Computed values

With r2SCAN, we obtain for CaPb2SnTe3S (Pm) a mean distance from Te to its 6 nearest neighbours of 3.225 Å and a mean distance from S to its 6 nearest neighbours of 3.093 Å.
Calculations on Pd12TeSeS2 (Imm2) with PBEsol yield a mean distance from Te to its 6 nearest neighbours of 2.528 Å.
Calculations on ordered Sc2Te0.5S0.5 (Imma) with PBEsol yield a mean distance from Te to its 6 nearest neighbours of 2.852 Å.
With HSE06, we obtain for ordered Pb2SnSTe1.5Se0.5 (Amm2) a mean distance from Te to its 6 nearest neighbours of 3.222 Å.
Calculations on PbCdSn2Te2Se2 (Pmmm) with PBEsol yield a mean distance from Te to its 6 nearest neighbours of 3.048 Å.
Calculations on ZrTeSe (Cm) with PBEsol yield a mean distance from Te to its 6 nearest neighbours of 3.030 Å and a mean distance from Se to its 6 nearest neighbours of 2.969 Å.
Calculations on Al5AsTe3Se (Imm2) with PBEsol yield a mean distance from Te to its 6 nearest neighbours of 2.862 Å.
With PBEsol, we obtain for ordered PbSnSe0.5Te0.75S0.75 (Pm) a mean distance from Te to its 6 nearest neighbours of 3.114 Å and a mean distance from S to its 6 nearest neighbours of 3.064 Å.
With HSE06, we obtain for Pb8Sn2S8TeSe (Amm2) a mean distance from Te to its 6 nearest neighbours of 3.200 Å.
With r2SCAN, we obtain for Sr2TeSeV4O16 (C2/m) a mean distance from Te to its 6 nearest neighbours of 2.129 Å and a mean distance from Se to its 6 nearest neighbours of 2.013 Å.
With r2SCAN, we obtain for ordered CdS0.2Te0.4Se0.4 (Cm) a mean distance from Te to its 6 nearest neighbours of 3.016 Å and a mean distance from Se to its 6 nearest neighbours of 2.879 Å.
With r2SCAN, we obtain for ordered SnCdSTe0.75Se0.25 (Fmm2) a mean distance from Te to its 6 nearest neighbours of 3.059 Å.
With HSE06, we obtain for ordered SrPb2Te0.5Se2.5 (C2/m) a mean distance from Te to its 6 nearest neighbours of 3.212 Å and a mean distance from Se to its 6 nearest neighbours of 3.124 Å.
Calculations on Na4Al2Sc2Te3Se5 (Cm) with HSE06 yield a mean distance from Te to its 6 nearest neighbours of 2.942 Å and a mean distance from Se to its 6 nearest neighbours of 2.910 Å.